P4₂/nmc zirconia(001) on Ibam silicon disulfide (010); r2SCAN+rVV10 with HSE06 band edges; valence offset (film less substrate): -1.86 eV; conduction offset (film less substrate): -0.05 eV
Pbam lead zirconate (100) on Fm3̄m rubidium chloride (110); r2SCAN+rVV10 with HSE06 band edges; valence offset (film less substrate): 1.38 eV; conduction offset (film less substrate): -1.38 eV
F4̄3m SiGe(110) on I4̄2d copper indium diselenide (110); hybrid DFT (HSE06) (remark: not checked against measurements); valence offset (film less substrate): 0.46 eV; conduction offset (film less substrate): 0.74 eV
P-3m1 Ag2BaS2(0001) on C2/m As2Te3(001); r2SCAN+rVV10 with HSE06 band edges; valence offset (film less substrate): -0.47 eV; conduction offset (film less substrate): 0.86 eV
P63/mmc MoSe2(0001) on I-42m Cu2HgSiTe4(110); r2SCAN+rVV10 with HSE06 band edges; valence offset (film less substrate): -0.58 eV; conduction offset (film less substrate): 0.13 eV
Pm-3m BaZrO3(110) on Pnma P2O5(100); r2SCAN+rVV10 with HSE06 band edges; valence offset (film less substrate): 2.06 eV; conduction offset (film less substrate): -0.86 eV
R3̄ MgPSe₃(0001) on P4₂/mnm germanium dioxide (110); r2SCAN+rVV10 with HSE06 band edges; valence offset (film less substrate): 2.71 eV; conduction offset (film less substrate): 1.97 eV
P6₁ indium(III) selenide (101̄0) on Fm3̄m rubidium hexachloroplumbate (110); r2SCAN+rVV10 with HSE06 band edges; valence offset (film less substrate): 1.81 eV; conduction offset (film less substrate): 1.40 eV